Computed values

DFT (LDA) predicts that SnSiGe2 (P3m1) (-1.5% uniaxial strain along [11-20]) has a cell parameter a of 4.081 Å, a unit cell dimension c of 6.754 Å, a density ρ of 5.029 g/cc, a ⟨d<sub>NN</sub>⟩ of 2.447 Å, a min. Si–1NN distance of 2.397 Å and a longest Si–neighbour distance in the first coordination sphere of 2.531 Å. DFT (PBE) gives Sc5NiSb9 (P4/n) a cell parameter a of 8.904 Å and a unit cell dimension c of 8.968 Å. DFT (PBEsol) predicts that ordered Mg<sub>0.4</sub>Zn<sub>0.6</sub>O (Imm2) (-1% biaxial strain in the (010) plane) has a cell parameter a of 3.200 Å, a length of lattice vector b of 16.24 Å, a unit cell dimension c of 4.514 Å, a density ρ of 4.597 g/cc, a ⟨d<sub>NN</sub>⟩ of 1.963 Å and a min. Zn–1NN distance of 1.964 Å. DFT (PBEsol) gives Ga<sub>4</sub>PN<sub>3</sub> (P-43m) a cell parameter a of 4.742 Å, a density ρ of 5.480 g/cc, a ⟨d<sub>NN</sub>⟩ of 2.031 Å, a min. Ga–1NN distance of 2.005 Å and a longest Ga–neighbour distance in the first coordination sphere of 2.214 Å. DFT (PBEsol) predicts that PdNi<sub>3</sub>Si<sub>4</sub> (Pm) (+2% uniaxial strain along [001]) has a cell parameter a of 5.246 Å, a length of lattice vector b of 3.318 Å, a unit cell dimension c of 5.784 Å, a density ρ of 6.513 g/cc, a ⟨d<sub>NN</sub>⟩ of 2.303 Å and a min. Si–1NN distance of 2.239 Å. DFT (PBE) gives AuSbPBr (P3m1) (at 2 GPa) a cell parameter a of 3.753 Å, a unit cell dimension c of 22.26 Å, a density ρ of 7.882 g/cc, a ⟨d<sub>NN</sub>⟩ of 2.735 Å and a mean distance between the phosphorus site and the 6 closest atoms of 2.638 Å. DFT (PBEsol) predicts that AuCuGa<sub>2</sub>O<sub>4</sub> (P-6m2) (at 9 GPa) has a cell parameter a of 2.926 Å, a unit cell dimension c of 11.78 Å, a density ρ of 8.823 g/cc, a ⟨d<sub>NN</sub>⟩ of 1.922 Å, a min. Ga–1NN distance of 1.963 Å and a longest Ga–neighbour distance in the first coordination sphere of 1.969 Å. DFT (PBE) gives Ta<sub>2</sub>NbSbO<sub>10</sub> (Pm) (-1% uniaxial strain along [100]) a cell parameter a of 3.854 Å, a length of lattice vector b of 3.880 Å, a unit cell dimension c of 13.15 Å, a density ρ of 6.219 g/cc, a ⟨d<sub>NN</sub>⟩ of 1.925 Å and a min. Ta–1NN distance of 1.869 Å. DFT (PBE) predicts that ordered Cd<sub>0.25</sub>Hg<sub>0.25</sub>Zn<sub>0.5</sub>S (P3m1) (-3% biaxial strain in the (0001) plane) has a cell parameter a of 3.894 Å, a unit cell dimension c of 13.61 Å, a density ρ of 5.314 g/cc, a ⟨d<sub>NN</sub>⟩ of 2.413 Å, a min. Cd–1NN distance of 2.506 Å and a longest Cd–neighbour distance in the first coordination sphere of 2.527 Å. PBE+D3(BJ) gives ReMoS<sub>3</sub>Se (P3m1) (at 6 GPa) a cell parameter a of 3.122 Å, a unit cell dimension c of 11.56 Å, a density ρ of 7.781 g/cc, a ⟨d<sub>NN</sub>⟩ of 2.402 Å and a mean distance between the rhenium site and the 6 closest atoms of 2.386 Å. DFT (r2SCAN) predicts that Hf3Ta3Al6C10 (P3m1) (at 10 GPa) has a cell parameter a of 3.246 Å, a unit cell dimension c of 26.53 Å, a density ρ of 9.331 g/cc, a ⟨d<sub>NN</sub>⟩ of 2.069 Å and a mean distance between the tantalum site and the 6 closest atoms of 2.290 Å. DFT (PBE) gives Ir<sub>2</sub>Cu<sub>3</sub>Al<sub>3</sub> (P-6m2) a cell parameter a of 4.225 Å, a unit cell dimension c of 7.690 Å, a density ρ of 9.164 g/cc, a ⟨d<sub>NN</sub>⟩ of 2.473 Å, a min. Cu–1NN distance of 2.439 Å and a longest Cu–neighbour distance in the first coordination sphere of 2.747 Å.